Computed values

## rhombohedral RbScSe2 in R-3m, No. 166, Se-site As (AsSe)
the study of a defect (r2SCAN+rVV10, against HSE06's band edges, with one trapped carrier's self-interaction removed) results
classical barrier for nonradiative carrier capture: 0.69 eV
photon energy at the acceptor emission maximum: 1.11 eV
E_form (mid-gap Fermi level, growth conditions favoring the defect): 0.80 eV

## monoclinic CaAl2O4 in P21/c, No. 14, O-site N (NO)
r2SCAN, against HSE06's band edges results
classical barrier for nonradiative carrier capture: 0.74 eV
photon energy at the acceptor emission maximum: 1.98 eV